First-principles data

harmonic transition-state theory on rev-vdW-DF2 predicts that the reaction CH3O* → CH3* + O* on Co/Si-terminated CoSi(100) (remark: this method missed its lab check on barriers) has a log10 k_f(200 °C) in s⁻¹ of -1.8, a log10 k_f(300 °C) in s⁻¹ of 0.8, a log10 k_f(400 °C) in s⁻¹ of 2.7 and a base-10 logarithm of the per-site reverse rate constant in s⁻¹ at 300 °C and unit coverages of -3.0.

harmonic transition-state theory on optB88-vdW//rev-vdW-DF2 gives the reaction Rh(acac)(cod)* → Rh(cyclo[CH2CH2CHCHCH2CHCHCH])(acac)* + H* on Rh(111) (acac: acetylacetonate, cod: 1,5-cyclooctadiene) (remark: the same calculation in rev-vdW-DF2 missed its lab check on barriers) a log10 k_f(200 °C) in s⁻¹ of 4.9, a log10 k_f(300 °C) in s⁻¹ of 6.2, a log10 k_f(400 °C) in s⁻¹ of 7.2, a base-10 logarithm of the per-site reverse rate constant in s⁻¹ at 300 °C and unit coverages of 3.7 and a log₁₀ of the surface reaction probability per collision from the gas phase at 300 °C of 0.0.

harmonic transition-state theory on RPBE//rev-vdW-DF2 gives the reaction Ti(cyclo[CCHCHCHCH])* → Ti* + cyclo[CCHCHCHCH]* on Si-terminated C54-TiSi2(111) precovered with 8.8 Si per nm² (1.36 nm² cell) (remark: the surface itself rearranges; the saddle is mainly another motion than the bond's breaking) a log10 k_f(200 °C) in s⁻¹ of -15.3, a log10 k_f(300 °C) in s⁻¹ of -10.3, a log10 k_f(400 °C) in s⁻¹ of -6.7 and a base-10 logarithm of the per-site reverse rate constant in s⁻¹ at 300 °C and unit coverages of 3.8.

harmonic transition-state theory on RPBE//rev-vdW-DF2 predicts that the reaction AlH(acac)* → Al(acac)* + H* on Ru(0001) (acac: acetylacetonate) has a log10 k_f(200 °C) in s⁻¹ of 1.9, a log10 k_f(300 °C) in s⁻¹ of 3.5, a log10 k_f(400 °C) in s⁻¹ of 4.7 and a base-10 logarithm of the per-site reverse rate constant in s⁻¹ at 300 °C and unit coverages of 13.1.

harmonic transition-state theory on rev-vdW-DF2 predicts that the dissociation step *CCCHCCC → *CHCCC + *C2 on the (321) facet of Mo (remark: this method missed its lab check on barriers) has a log10 k_f(200 °C) in s⁻¹ of 7.1, a log10 k_f(300 °C) in s⁻¹ of 8.1, a log10 k_f(400 °C) in s⁻¹ of 8.9 and a base-10 logarithm of the per-site reverse rate constant in s⁻¹ at 300 °C and unit coverages of 1.3.

harmonic transition-state theory on optB88-vdW//rev-vdW-DF2 gives the dissociation step *CHCCHCHC → *CCHCHC + *CH on the (111) facet of Ir (remark: the same calculation in rev-vdW-DF2 missed its lab check on barriers; no saddle, as the path falls straight to the products) a log10 k_f(200 °C) in s⁻¹ of 2.8, a log10 k_f(300 °C) in s⁻¹ of 4.5, a log10 k_f(400 °C) in s⁻¹ of 5.8 and a base-10 logarithm of the per-site reverse rate constant in s⁻¹ at 300 °C and unit coverages of 2.0.

harmonic transition-state theory on RPBE//rev-vdW-DF2 gives Ti(NH)F4* → Ti(HF)NF3* on N/Ti-terminated TiN(100) a log10 k_f(200 °C) in s⁻¹ of -6.2, a log10 k_f(300 °C) in s⁻¹ of -2.8, a log10 k_f(400 °C) in s⁻¹ of -0.4 and a log10(k_−1/s⁻¹), reverse step, T = 300 °C of 11.6.

harmonic transition-state theory on rev-vdW-DF2 gives the reaction Al(CH3CH(CH2)CH3)(N(CH3)2)* → Al(CH3CH(CH2)CH3)* + N(CH3)2* on Al-terminated Al3Ti(110) (remark: this method missed its lab check on barriers) a log10 k_f(200 °C) in s⁻¹ of 4.6, a log10 k_f(300 °C) in s⁻¹ of 6.1, a log10 k_f(400 °C) in s⁻¹ of 7.2 and a base-10 logarithm of the per-site reverse rate constant in s⁻¹ at 300 °C and unit coverages of 8.1.

harmonic transition-state theory on RPBE//rev-vdW-DF2 gives the dissociation of adsorbed CH3CH(CH3)N into adsorbed CH3C(CH3)N and H on the Ni/Si-terminated NiSi(111) surface a log10 k_f(200 °C) in s⁻¹ of 8.1, a log10 k_f(300 °C) in s⁻¹ of 8.9, a log10 k_f(400 °C) in s⁻¹ of 9.5 and a base-10 logarithm of the per-site reverse rate constant in s⁻¹ at 300 °C and unit coverages of 8.8.

harmonic transition-state theory on rev-vdW-DF2 predicts that the reaction Ta(NH2)Cl2* + H* → Ta(NH2)Cl* + HCl* on N-terminated ε-TaN(10-11) (remark: this method missed its lab check on barriers; a much lower path may exist; the saddle is mainly another motion than the bond's breaking; a reactant or product has no intact minimum) has a 200 °C forward rate constant per site at unit coverages, log10(k/s⁻¹) of -19.2, a 300 °C forward rate constant per site at unit coverages, log10(k/s⁻¹) of -13.3 and a 400 °C forward rate constant per site at unit coverages, log10(k/s⁻¹) of -9.1.

harmonic transition-state theory on r2SCAN+rVV10//rev-vdW-DF2 predicts that H loss from SiHCH3* to give SiCH3* and H* on the Si-terminated (10-11) facet of hexagonal-phase MoSi2 (remark: the same calculation in rev-vdW-DF2 missed its lab check on barriers; no saddle was found on the path) has a log10 k_f(200 °C) in s⁻¹ of 13.0, a log10 k_f(300 °C) in s⁻¹ of 13.1, a log10 k_f(400 °C) in s⁻¹ of 13.1 and a base-10 logarithm of the per-site reverse rate constant in s⁻¹ at 300 °C and unit coverages of 8.0.

harmonic transition-state theory on RPBE//rev-vdW-DF2 predicts that the surface reaction NH3_ads + I_ads → NH2_ads + HI_ads on Al-terminated θ-CuAl2(001) (remark: the barrier may be too low, as DFT didn't follow the whole path; a lower minimum lies just before the saddle) has a 200 °C forward rate constant per site at unit coverages, log10(k/s⁻¹) of -2.2, a 300 °C forward rate constant per site at unit coverages, log10(k/s⁻¹) of 0.7 and a 400 °C forward rate constant per site at unit coverages, log10(k/s⁻¹) of 2.8.

harmonic transition-state theory on RPBE//rev-vdW-DF2 gives the reaction Ta(CH3NCH2)(N(CH3)2)* → Ta(N(CH3)2)* + CH3NCH2* on Si-terminated TaSi2(10-12) (remark: the saddle has no imaginary mode on a rigid slab; the barrier may be too low, as DFT didn't follow the whole path) a log10 k_f(200 °C) in s⁻¹ of 1.9, a log10 k_f(300 °C) in s⁻¹ of 3.8, a log10 k_f(400 °C) in s⁻¹ of 5.2 and a base-10 logarithm of the per-site reverse rate constant in s⁻¹ at 300 °C and unit coverages of 2.6.

harmonic transition-state theory on optB88-vdW//rev-vdW-DF2 predicts that MoO2_ads → MoO_ads + O_ads on silicon-terminated Mo3Si(110) (remark: the same calculation in rev-vdW-DF2 missed its lab check on barriers) has a log10 k_f(200 °C) in s⁻¹ of 0.2, a log10 k_f(300 °C) in s⁻¹ of 2.4, a log10 k_f(400 °C) in s⁻¹ of 4.0 and a base-10 logarithm of the per-site reverse rate constant in s⁻¹ at 300 °C and unit coverages of 9.4.

harmonic transition-state theory on RPBE//rev-vdW-DF2 predicts that SiH3Cl(ads) → SiH2Cl(ads) + H(ads) on Si-terminated RhSi(011) (MnP type, axes b < a < c) has a log10 k_f(200 °C) in s⁻¹ of 10.8, a log10 k_f(300 °C) in s⁻¹ of 11.1, a log10 k_f(400 °C) in s⁻¹ of 11.4, a base-10 logarithm of the per-site reverse rate constant in s⁻¹ at 300 °C and unit coverages of 3.5 and a log₁₀ of the surface reaction probability per collision from the gas phase at 300 °C of -5.8.

harmonic transition-state theory on optB88-vdW//rev-vdW-DF2 gives the dissociation of adsorbed CH3C(O)N into adsorbed CH3CO and N on Ni(111) (remark: the same calculation in rev-vdW-DF2 missed its lab check on barriers) a log10 k_f(200 °C) in s⁻¹ of 2.0, a log10 k_f(300 °C) in s⁻¹ of 3.8, a log10 k_f(400 °C) in s⁻¹ of 5.1 and a base-10 logarithm of the per-site reverse rate constant in s⁻¹ at 300 °C and unit coverages of 6.8.

harmonic transition-state theory on optB88-vdW//rev-vdW-DF2 predicts that Al(CH2CHCH2)(C2H5)2(ads) → Al(CH2CHCH2)(C2H5)(ads) + C2H5(ads) on mixed-terminated (Al/Rh) RhAl(110) (remark: the same calculation in rev-vdW-DF2 missed its lab check on barriers) has a log10 k_f(200 °C) in s⁻¹ of 12.5, a log10 k_f(300 °C) in s⁻¹ of 12.7, a log10 k_f(400 °C) in s⁻¹ of 12.8 and a log₁₀ of the surface reaction probability per collision from the gas phase at 300 °C of 0.0.

harmonic transition-state theory on r2SCAN+rVV10//rev-vdW-DF2 predicts that SiHCl2_ads → SiHCl_ads + Cl_ads on silicon-terminated tetragonal WSi2(112) (remark: the same calculation in rev-vdW-DF2 missed its lab check on barriers; the surface itself rearranges) has a log10 k_f(200 °C) in s⁻¹ of 5.8, a log10 k_f(300 °C) in s⁻¹ of 7.0, a log10 k_f(400 °C) in s⁻¹ of 7.7 and a base-10 logarithm of the per-site reverse rate constant in s⁻¹ at 300 °C and unit coverages of 2.5.

harmonic transition-state theory on RPBE//rev-vdW-DF2 gives the dissociation of adsorbed NH2NH into adsorbed NH2N and H on W(110) a log10 k_f(200 °C) in s⁻¹ of 3.3, a log10 k_f(300 °C) in s⁻¹ of 5.1, a log10 k_f(400 °C) in s⁻¹ of 6.4 and a base-10 logarithm of the per-site reverse rate constant in s⁻¹ at 300 °C and unit coverages of -1.8.

harmonic transition-state theory on r2SCAN+rVV10//rev-vdW-DF2 gives the reaction N2* → 2 N* on Ru/Si-terminated CsCl-type RuSi(110) (remark: the same calculation in rev-vdW-DF2 missed its lab check on barriers; a much lower path may exist) a log10 k_f(200 °C) in s⁻¹ of -16.3, a log10 k_f(300 °C) in s⁻¹ of -11.4, a log10 k_f(400 °C) in s⁻¹ of -8.0, a base-10 logarithm of the per-site reverse rate constant in s⁻¹ at 300 °C and unit coverages of -7.7 and a log₁₀ of the surface reaction probability per collision from the gas phase at 300 °C of -22.0.

harmonic transition-state theory on r2SCAN+rVV10//rev-vdW-DF2 gives the dissociation of adsorbed CoH(PF2)(PF3)2 into adsorbed Co(PF2)(PF3)2 and H on the Al/Co-terminated CoAl(110) surface (remark: the same calculation in rev-vdW-DF2 missed its lab check on barriers; the program warned about an electronic state; the slab's lower magnetic state isn't used) a log10 k_f(200 °C) in s⁻¹ of 12.0, a log10 k_f(300 °C) in s⁻¹ of 12.2, a log10 k_f(400 °C) in s⁻¹ of 12.4 and a base-10 logarithm of the per-site reverse rate constant in s⁻¹ at 300 °C and unit coverages of 10.1.

harmonic transition-state theory on optB88-vdW//rev-vdW-DF2 predicts that the reaction Pt(CH3)3(Cp)* → Pt(CH3)3* + (Cp)* on Si-terminated PtSi(011) (axes b < a < c) (remark: the same calculation in rev-vdW-DF2 missed its lab check on barriers; the path may rise further; only an estimate, as no saddle converged) has a log10 k_f(200 °C) in s⁻¹ of 6.5, a log10 k_f(300 °C) in s⁻¹ of 7.7, a log10 k_f(400 °C) in s⁻¹ of 8.5, a base-10 logarithm of the per-site reverse rate constant in s⁻¹ at 300 °C and unit coverages of -8.4 and a log₁₀ of the surface reaction probability per collision from the gas phase at 300 °C of -2.6.

harmonic transition-state theory on RPBE//rev-vdW-DF2 predicts that Al(C2H5)Br_ads → Al(C2H5)_ads + Br_ads on aluminum-terminated Al3Ta(110) (remark: the saddle has no imaginary mode on a rigid slab) has a log10 k_f(200 °C) in s⁻¹ of 9.7, a log10 k_f(300 °C) in s⁻¹ of 10.2, a log10 k_f(400 °C) in s⁻¹ of 10.6 and a base-10 logarithm of the per-site reverse rate constant in s⁻¹ at 300 °C and unit coverages of 12.5.

harmonic transition-state theory on r2SCAN+rVV10//rev-vdW-DF2 gives the reaction acac* → CH3C(O)CHC(CH2)O* + H* on Co(0001) (acac: acetylacetonate) (remark: the same calculation in rev-vdW-DF2 missed its lab check on barriers) a log10 k_f(200 °C) in s⁻¹ of 4.9, a log10 k_f(300 °C) in s⁻¹ of 6.4, a log10 k_f(400 °C) in s⁻¹ of 7.5 and a base-10 logarithm of the per-site reverse rate constant in s⁻¹ at 300 °C and unit coverages of 5.0.

harmonic transition-state theory on r2SCAN+rVV10//rev-vdW-DF2 gives the reaction Ti(CH3)(a) → Ti(CH2)(a) + H(a) on Al-terminated γ-TiAl(110) (remark: the same calculation in rev-vdW-DF2 missed its lab check on barriers; the energy of spin polarization is rev-vdW-DF2's; the barrier may be too low, as DFT didn't follow the whole path; the slab's lower magnetic state isn't used) a log10 k_f(200 °C) in s⁻¹ of 5.3, a log10 k_f(300 °C) in s⁻¹ of 6.6 and a log10 k_f(400 °C) in s⁻¹ of 7.5.

harmonic transition-state theory on r2SCAN+rVV10//rev-vdW-DF2 gives AlCl3(ads) → AlCl2(ads) + Cl(ads) on Al-terminated RuAl(100) (remark: the same calculation in rev-vdW-DF2 missed its lab check on barriers; no saddle was found on the path) a log10 k_f(200 °C) in s⁻¹ of 6.6, a log10 k_f(300 °C) in s⁻¹ of 8.0, a log10 k_f(400 °C) in s⁻¹ of 8.9, a base-10 logarithm of the per-site reverse rate constant in s⁻¹ at 300 °C and unit coverages of 12.5 and a log₁₀ of the surface reaction probability per collision from the gas phase at 300 °C of 0.0.

harmonic transition-state theory on r2SCAN+rVV10//rev-vdW-DF2 gives the reaction CH2NH* → CH2N* + H* on Si-terminated ZrSi2(021) (axes c < a < b) (remark: the same calculation in rev-vdW-DF2 missed its lab check on barriers) a log10 k_f(200 °C) in s⁻¹ of 1.6, a log10 k_f(300 °C) in s⁻¹ of 3.6, a log10 k_f(400 °C) in s⁻¹ of 5.1, a base-10 logarithm of the per-site reverse rate constant in s⁻¹ at 300 °C and unit coverages of -0.5 and a log₁₀ of the surface reaction probability per collision from the gas phase at 300 °C of 0.0.

harmonic transition-state theory on r2SCAN+rVV10//rev-vdW-DF2 gives the splitting of surface-bound Mo(NH2)(PF3) into surface-bound Mo(NH)(PF3) and one hydrogen adatom on the (001) face of beta-Mo2N terminated by molybdenum and nitrogen (remark: the same calculation in rev-vdW-DF2 missed its lab check on barriers) a log10 k_f(200 °C) in s⁻¹ of 2.8, a log10 k_f(300 °C) in s⁻¹ of 4.6, a log10 k_f(400 °C) in s⁻¹ of 5.9 and a base-10 logarithm of the per-site reverse rate constant in s⁻¹ at 300 °C and unit coverages of 1.9.

harmonic transition-state theory on optB88-vdW//rev-vdW-DF2 gives CH2NH2_ads → CH2NH_ads + H_ads on silicon-terminated CoSi2(111) (remark: the same calculation in rev-vdW-DF2 missed its lab check on barriers) a log10 k_f(200 °C) in s⁻¹ of 3.4, a log10 k_f(300 °C) in s⁻¹ of 5.0, a log10 k_f(400 °C) in s⁻¹ of 6.2 and a base-10 logarithm of the per-site reverse rate constant in s⁻¹ at 300 °C and unit coverages of 0.8.

harmonic transition-state theory on r2SCAN+rVV10//rev-vdW-DF2 gives the reaction CH2CHCCH* → CH2CHCC* + H* on Al/Ir-terminated IrAl(110) (remark: the same calculation in rev-vdW-DF2 missed its lab check on barriers) a log10 k_f(200 °C) in s⁻¹ of -2.3, a log10 k_f(300 °C) in s⁻¹ of 0.7, a log10 k_f(400 °C) in s⁻¹ of 2.8, a base-10 logarithm of the per-site reverse rate constant in s⁻¹ at 300 °C and unit coverages of 3.5 and a log₁₀ of the surface reaction probability per collision from the gas phase at 300 °C of 0.0.

harmonic transition-state theory on r2SCAN+rVV10//rev-vdW-DF2 gives the reaction Ni(acac)* → Ni(CH3C(O)CC(CH3)O)* + H* on Al/Ni-terminated NiAl(110) (acac: acetylacetonate) (remark: the same calculation in rev-vdW-DF2 missed its lab check on barriers; the barrier may be too low, as DFT didn't follow the whole path) a log10 k_f(200 °C) in s⁻¹ of 1.3, a log10 k_f(300 °C) in s⁻¹ of 3.4, a log10 k_f(400 °C) in s⁻¹ of 4.9 and a base-10 logarithm of the per-site reverse rate constant in s⁻¹ at 300 °C and unit coverages of 3.8.

harmonic transition-state theory on rev-vdW-DF2 gives CH2CN(ads) → CH2(ads) + CN(ads) on IrSi(011) with Si termination, axes b < a < c (remark: this method missed its lab check on barriers; the barrier may be far too high, as the path may not begin at the reactant's lowest pose) a log10 k_f(200 °C) in s⁻¹ of -2.2, a log10 k_f(300 °C) in s⁻¹ of 0.3, a log10 k_f(400 °C) in s⁻¹ of 2.2 and a base-10 logarithm of the per-site reverse rate constant in s⁻¹ at 300 °C and unit coverages of 5.0.